Task: estimate the DFT (r2SCAN) result for SnB₂TiO₆ (No. 148) (ε_biax = -0.8% in the (112̄0) plane).
Answer: lowest optical phonon frequency at Γ (imaginary shown as negative) -66.57 1/cm, mean electronic dielectric constant ε∞ 5.402 and long-wavelength refractive index n∞ averaged over polarisation directions 2.324